compound	space group	system	functional	modulus of rigidity (G) [GPa]	elastic modulus (E) [GPa]
orthorhombic CuSnZr	#62	-	r2SCAN	57	147
trigonal Ba3Se4Tl2	#164	-	r2SCAN+rVV10	18.5	46.7
Ba3Sn2O5(OH)4	P-1	-	r2SCAN+rVV10	55.8	140
HoVRu4Ge2	I41/amd	no spin	PBE	84	221